Computed values

* trigonal Ga5InP6 in P3m1, on the lattice of Ga5InAs6: r²SCAN CBM effective mass 0.07 m_0
* Sc2O3 in C2/m: GGA-PBEsol CBM effective mass 2.45 m_0
* monoclinic CuBiCl4 in C2/m: DFT-LDA CBM effective mass 0.64 m_0
* Mo2S3Se, sheet: GFN1-xTB (tight binding) CBM effective mass 0.55 m_0
* orthorhombic Sn2SbVO6 in Amm2: r²SCAN+rVV10 (remark: doubtful) CBM effective mass 1.81 m_0
* K2ClBr in P4mm: DFT-LDA CBM effective mass 0.34 m_0
* InGa3P4 in Cm, +3.6% biaxial strain in the (100) plane, other dimensions held: GGA-PBEsol CBM effective mass 0.08 m_0
* rhombohedral RbLuPI in R3m, at 4 GPa: GGA-PBE CBM effective mass 0.72 m_0
* tetragonal SrAl2ZrO6 in P4/mmm: r²SCAN+rVV10 CBM effective mass 0.64 m_0
* trigonal ZrSnS3Se in P3m1, +0.75% biaxial strain in the (0001) plane: r²SCAN+D3(BJ) CBM effective mass 0.59 m_0
* Ga4InAs5 in R3m: LAK CBM effective mass 0.04 m_0
* WMoTe4, sheet: PW91 CBM effective mass 0.42 m_0
* Sb4S3Te3, sheet, +1% biaxial strain in its plane: PBE+D3(BJ) CBM effective mass 0.15 m_0
* cubic ZrOS: PW91 CBM effective mass 0.93 m_0
* tetragonal Zr3TiO8 in I-42m, +2% biaxial strain in the (110) plane: GGA-PBEsol (remark: doubtful) CBM effective mass 2.38 m_0
* CdHgCl2Br2 in P21/m, +1.6% uniaxial strain along [010], other dimensions held: PBE+D3(BJ) CBM effective mass 0.35 m_0